| Compound | Method | Calculated band gap [eV] | lab value |
|---|---|---|---|
| anatase TiO2 | GW (G0W0 from PBE) | 3.52 | band gap = 3.2 eV (anatase) |